Simulation summary

With PBE0, we obtain for BeCdZn2S2Te2 [Pm] (remark: doubtful: it includes the strain energy of another functional's geometry) a mixing energy relative to Cd3BeS2Te2 and Zn3BeS2Te2 in the Pm structure of -2.028 meV per atom.